According to optB86b-vdW on r²SCAN geometries, Fe at the Ti position (Fe_Ti) in hexagonal B2 Ti1 (P6/mmm, #191) (remark: not checked against measurements; may not be converged with the cell's size) has a Fe impurity formation energy, referenced to bulk Fe and bulk Ti of 3.70 eV.

According to PBEsol on r²SCAN geometries, interstitial Ti (Ti_i) in hexagonal B2 Hf1 (P6/mmm, #191) (remark: not checked against measurements; may not be converged with the cell's size; it pushes an atom of B off its site) has an E_sol(Ti) vs. bulk Ti of 12.38 eV.

According to optB86b-vdW on r²SCAN geometries, Au on Ru's site in RuSi (Pm-3m) (remark: not checked against measurements; may not be converged with the cell's size) has an Au impurity formation energy, referenced to bulk Au and bulk Ru of 3.47 eV.

At the r2SCAN level, Y at the Hf position (Y_Hf) in cubic C1 Hf1 (Fm-3m, #225) (remark: not checked against measurements) shows an Y impurity formation energy, referenced to bulk Y and bulk Hf of 2.16 eV.

According to HSE06 on r²SCAN geometries, an extra Al atom in amorphous sp²-bonded BN (q = +3, EF = Eg/2 above the VBM, average of the lowest-energy sites of all cells) (remark: not checked against measurements; the glass is a bond-switching model; the glass settled further in some cells; charge or spin leaves the guest in some cells; an electronic state is unsure) has a formation energy with μ_Al set to the energy of an isolated Al atom of -2.57 eV.

According to r2SCAN, a single interstitial Sb atom in a-Ti38B25N37 (geometry-optimized from the largest cavities, site average) (remark: not checked against measurements; a learned potential made the glass) has an incorporation energy with respect to bulk Sb of 2.34 eV.

According to PBEsol on r²SCAN geometries, Sn at the N position (Sn_N) in hexagonal N1 V1 (P-6m2, #187) (rich limits from the elemental reference phases or the onset of spontaneous vacancy formation, neglecting secondary compound phases) (remark: not checked against measurements) has a Sn impurity formation energy in the V-rich limit, referenced to bulk Sn of 9.94 eV and a Sn impurity formation energy in the N-rich limit, referenced to bulk Sn of 12.70 eV.

According to DD-PBE0 on r²SCAN geometries, a single interstitial Mn atom in a-InGaZnO4 (q = +4, EF = Eg/2 above the VBM, average of the lowest-energy sites of all cells) (remark: not checked against measurements; a learned potential made the glass) has a formation energy with μ_Mn set to the energy of an isolated Mn atom of -6.50 eV.